Simulation summary

[revTPSS] In2Ge2ScGaTe6 (C2): electronic density of states near the Fermi level (within about 0.4 eV) = 0.310 states/eV per atom
[MS2] Hf3ZrSe5Te3 (P3m1), on the lattice of Hf3TiSe5Te3: electronic density of states near the Fermi level (within about 0.4 eV) = 0.236 states/eV per atom